monoclinic Hf3Ti2N5 in No. 12, +0.75% biaxial strain in the (100) plane
functional: r²SCAN
density of states N(E) averaged over approximately E_F ± 0.2 eV: 0.386 states/eV per atom